Computed values

With r²SCAN, we obtain for a neutral Pr monovacancy (V_Pr) in FePrGe3 (I4mm) (at the Pr-rich extreme) a defect formation energy (no ionic relaxation) of 4.47 eV and a ΔM_tot (excluding 4f moments) of 0.4 Bohr magnetons.